First-principles data

[r2SCAN+rVV10] Zr5Al3C(10-10) on top of ThTe(100): work per unit area to separate the interface into two free surfaces = 2.82 J m⁻², d_min (film–substrate) = 3.03 Å, ΔΦ (film relative to the substrate) = 0.619 eV
[r2SCAN+rVV10] Cu(100) on top of HfO2(010) [Pbca]: d_min (film–substrate) = 1.92 Å, interface dipole (ID) = 0.110 eV
[r2SCAN+rVV10] InGaO3(0001) on top of MgNb2O6(100): work per unit area to separate the interface into two free surfaces = 1.07 J m⁻², d_min (film–substrate) = 1.91 Å, interface dipole (ID) = 1.87 eV
[r2SCAN+rVV10] NbPd3(001) on top of Cr2AlC(0001), fit 2: work per unit area to separate the interface into two free surfaces = 5.11 J m⁻², d_min (film–substrate) = 2.42 Å, ΔΦ (film relative to the substrate) = 0.0670 eV